At the DFT (r2SCAN) level, a (110)-cut slab of AgPt (t_film ≈ 8 Å, surface ∥ parent {100}_cubic, outermost Ag → Au) shows a near-Fermi-level density of states (DOS, window half-width ≈ 0.2 eV) of 0.679 states/eV per atom.